First-principles data

We ran r2SCAN on a vacant oxygen site near the boundary between amorphous Al2O3 and the (-201) face of β-phase Ga2O3 (at a depth of 5.0 Å in amorphous Al2O3 from interface 1, 3-fold coordinated by Al) (remark: one site in one model; shallow levels aren't counted; a lower structure may be missing) and found that its stable charge across the gap of β-Ga2O3 is 2 e.